| formula | symmetry | system | theory | result |
|---|---|---|---|---|
| Cd2Mg2S5Zn(010) slab | Cm | 8.0 Å slab | HSE06 | mean distance to the nearest neighbour 2.377 Å; distance between the film's outermost nuclei 6.530 Å; shortest distance between two atoms 2.263 Å |
| Sb4S3Se3 | Pmc21 | sheet, 2 layers | r²SCAN+D3(BJ) | mean distance to the nearest neighbour 2.577 Å; height between the outermost atoms 10.79 Å; mean spacing of the layers 5.832 Å |
| Al2SrTe4(100) slab | I422 | 8.2 Å slab | HSE06 | mean distance to the nearest neighbour 2.735 Å; distance between the film's outermost nuclei 7.228 Å; shortest distance between two atoms 2.613 Å |
| MgZnS2 | Pnma | (010) surface, 3.7 Å film | HSE06 | mean distance to the nearest neighbour 2.278 Å; shortest distance between two atoms 2.253 Å |